Task: estimate the PBEsol at r²SCAN's lattice result for the Ca_Hf-S_O associate in monoclinic HfO2 (No. 14) (charge +2, at a 3-fold site of O, C1 symmetry).
Answer: interatomic distance d_S–O from the defect S, averaged over 2 adjacent O atoms 1.669 Å